Calculated properties

We ran DFT (PBE) on VZn2Al [P4/mmm] and found that its formation energy is -0.15 eV/atom.
We ran DFT (PBE) on PtAgCu4 [Pm] (on the lattice of NiAgCu4) and found that its density of states within about 0.2 eV of the Fermi level is 0.305 states/eV per atom.